Computed values

1. Li substituting for Mo in amorphous MoN, mean over sites: r²SCAN (remark: not checked against measurements; a learned potential made the glass; only 1 site gave a value; sites were chosen for an easy hop of the host's atom) binding energy of the solute–V_Mo pair at neighbouring sites (positive = bound) 0.04 eV
2. an O vacancy with added H and F near the interface of SiO2 on Si0.75Ge0.25(001) strained to Si, 0.3 Å into the Si0.75Ge0.25 from interface 1: HSE06 (remark: one site in one model; not checked against measurements) passivation ΔE referenced to molecular H₂ and F₂, midgap Fermi level of Si₀.₇₅Ge₀.₂₅, negative if exothermic -4.32 eV, passivation reaction energy (negative if exothermic) from HF (Fermi level at mid-gap of Si0.75Ge0.25) -1.41 eV
3. bare Ir(111), band of the antisymmetric Pt-C stretch of CH3 bonded to Pt (2 modes per cell) at the reacting site after the step Pt(MeCp)Me3 → C9H15Pt* + H* (Pt(MeCp)Me3 dissociates at a C-H bond of the ring's methyl), 1.0 nm² cell: rev-vdW-DF2 (remark: the product may have lower forms) average length of the bonds undergoing the stretching vibration 2.061 angstrom
4. aqueous [Zr(C₃H₇NO₂)(OH)₄(H₂O)] complex, distorted octahedral, singlet, ligand bound by 1 carboxyl O, protonated at amine N; ligand, in any protonation state: β-alaninate: B3LYP-D4/C-PCM with no outer waters Zr–O(carboxyl) distance 2.201 angstrom, length of the shortest Zr–OH bond 2.027 angstrom, largest Zr–O(hydroxido) bond distance 2.111 angstrom, Zr–O(water) bond distance 2.375 angstrom
5. 3C-silicon carbide (space group #216), Si-vacancy-assisted migration of Si-site Ge, path: the lowest for long-range travel, charge -1: r²SCAN (remark: a change of spin could lower the barrier; a rival form or path lies close; not checked against measurements) minimum eigenvalue of ΔPij = Pij(saddle) − ⟨Pij(ground state)⟩, averaged over orientations, P being the elastic dipole tensor (positive for expansion) -10.4 eV, ΔP2 (ΔP1 ≤ ΔP2 ≤ ΔP3), principal values of the saddle-point elastic dipole minus the orientation-averaged ground-state dipole, positive = expansive 1.3 eV, largest principal value of the saddle-point elastic dipole tensor relative to the orientationally averaged ground-state dipole tensor (positive for lattice expansion) 8.6 eV
6. Ta(110) (clean surface), ordered monolayer of the sulfonic acid C12H26O3S (R-SO3H → RSO3* + ½ H2, R = dodecyl), 3.72 molecules per nm², 2 per cell: optB88-vdW on rev-vdW-DF2 geometries (remark: not checked against measurements) ΔE_rxn per molecule (vs uncoated surface + gas, negative if favourable) -4.00 eV
7. Au_5 cluster on the clean InP(110) surface: r2SCAN+rVV10 (remark: this method missed its lab check; reactions weren't searched for, so a lower one may exist) energy of the surface-bond-breaking configuration relative to the lowest-energy intact configuration -0.44 eV
8. interstitial H in amorphous InGaZnO4 of low density (4.75 g/cm³), 168-atom sample no. 7: HISS + transition-state theory with r2SCAN prefactors (remark: a learned potential made the glass; the activation energy is too high, to judge by measurements) log10 diffusion coefficient (cm²/s) of the defect with charge +1 at T = 100 °C -20.8, log10 diffusion coefficient (cm²/s) of the defect with charge +1 at T = 200 °C -16.8, log10 diffusion coefficient (cm²/s) of the defect with charge +1 at T = 300 °C -14.2, log10 diffusion coefficient (cm²/s) of the defect with charge +1 at T = 400 °C -12.4